Calculated properties

Q: What does r²SCAN+rVV10 give for C-alloyed SrHfO3 perovskite with 1 C on the Hf sublattice per 8 formula units (stress-free P1 structure) (remark: not checked against measurements)?
A: The effective number of neighbours coordinating hafnium is 5.6, the maximum displacement d_max of Hf from its ideal site is 0.15 angstrom, the average C bond length is 1.292 angstrom, the min. C bond length is 1.288 angstrom, the effective number of neighbours coordinating carbon is 3 and the maximum displacement d_max of C from its ideal site is 1.18 angstrom.